First-principles data

crystal, symmetry, case, theory, reflectance at 589 nm [%], refractive index at 589 nm, extinction coefficient at 589 nm, refractive index at 193 nm, extinction coefficient at 193 nm
ZrTiNi4Si12, C2/m, -, DFT-PBEsol, 53.03, 3.780, 3.057, 1.484, 2.818
PtAg3, Pm-3m, "Lu substituting for Pt, 1 in 8", BEEF-vdW, 65.54, 1.769, 3.587, 1.147, 1.390